Simulation summary

r2SCAN ΔSCF run on InGaZnO4 quenched into the amorphous state at 3 K ps⁻¹, Zn atom (neighbours O at 1.99, 1.99 and 2.02 Å; H at 1.73 Å; nearest metal Ga at 3.08 Å; 1.73 Å from the defect) at interstitial H (charge -1; as H on metal; nearest metals Zn at 1.7 Å, Ga at 1.8 Å, Ga at 3.0 Å, Zn at 3.3 Å and Ga at 3.3 Å) (remark: not checked against measurements; a learned potential made the glass; usually not the lowest form at this charge; includes a lasting rearrangement of the glass; without the cell's charged background, about 0.2 eV higher per unit of positive charge) finished: core-level Zn 2p binding-energy shift (relative to its element's mean in the defect-free film) = -0.23 eV